Simulation summary

## amorphous Sb17Se83
r2SCAN+rVV10 results
remark: this method failed its lab check; its conductivities tend to be low
Allen-Feldman thermal conductivity (100 K): 0.115 W/(m K)
Allen-Feldman thermal conductivity (150 K): 0.120 W/(m K)
Allen-Feldman thermal conductivity (200 K): 0.123 W/(m K)
Allen-Feldman thermal conductivity (250 K): 0.124 W/(m K)
Allen-Feldman thermal conductivity (400 K): 0.125 W/(m K)
Allen-Feldman thermal conductivity (500 K): 0.125 W/(m K)

## MgSiAs₂(001) [I4̄2d]/MgGeAs₂(001) [I4̄2d] interface, fit 2
r2SCAN+rVV10 with HSE06 band edges results
remark: not checked against measurements
valence offset (film less substrate): -0.19 eV

## Ba₂Rh₂Ga (space group R3̄m, rhombohedral)
r2SCAN+rVV10 results
field gradient Vzz (Ba): -3.11 ×10²¹ V/m²
field gradient's asymmetry (Ba): 0.00
quadrupole coupling size (Ba): 17.8 MHz
highest NQR line (Ba): 8.89 MHz
field gradient Vzz (Rh): 11.5 ×10²¹ V/m²
field gradient's asymmetry (Rh): 0.00

## BaMg₅Si₃ (space group Cmcm, orthorhombic), hole-type charge carriers
r2SCAN with spin–orbit coupling results
remark: The undoped crystal's own electrons and holes change the coefficient by 10 μV/K or more up to 10¹⁹ per cm³ at 300 K, up to 10²⁰ at 600 K and up to 10²⁰ at 900 K, and the second set's often at heavier doping and lower temperature too. Those values, of which some even have their sign reversed, hang on the overlap, and on giving electrons and holes the same relaxation time. r2SCAN can close a real gap. HSE06 gives these bands a gap of 0.07 eV
Seebeck coefficient at 900 K (doping 1e+18 per cm³): -8 μV/K
Seebeck coefficient at 900 K (doping 1e+19 per cm³): -1 μV/K